Simulation summary

r2SCAN+rVV10 run on rhombohedral AlAuBa₂ (R3m, no. 160) finished: V/N = 40.0 Å³ per atom
r2SCAN run on Cd₀.₁Mg₀.₉CN₂ (R3̄m, no. 166), substitutionally disordered alloy finished: V/N = 11.1 Å³ per atom